Calculated properties

Within HSE06 ΔSCF on r²SCAN+rVV10 geometries, a surface O atom (bonded to H and Si, and to Al of the adsorbate; donating an H bond to O; 0.1 Å below the adsorbate-free surface's top heavy atom) beside the adsorbed product of the step O-SiMe3* + AlMe3 → O-AlMe2* + SiMe4 (earlier: SiMe3(NMe2) binds at O-H and loses NMe2 as HNMe2) on α-cristobalite SiO2 (101) with silanol number α_OH = 4.9 nm⁻² (single silanols) (at a coverage of 0.61/nm²) (remark: its lab check passed, but had no case like this; the product may have lower forms) is found to have an E_B(O 1s) (adsorbate-free surface E_vac = 0, calibrated to one experimental line) of 539.75 eV and a XPS chemical shift of O 1s from the substrate component of 1.80 eV.

Within r²SCAN ΔSCF on HSE06+D3(BJ) geometries, the mean line of the regular O atoms inside the amorphous HfO2 in a stack of HfO2 (amorphous) on WS2 (monolayer) (remark: one small model of the interface) is found to have a core-level O 1s binding energy (from the valence band maximum of monolayer WS2, calibrated to one measured line) of 529.04 eV.